Within AM05, Ge4Sc3Y [Cm] is found to have a heat of formation of -0.89 eV/atom.
Within HSE06 hybrid DFT, CN3TiW3 [Amm2] is found to have a heat of formation of -0.59 eV/atom.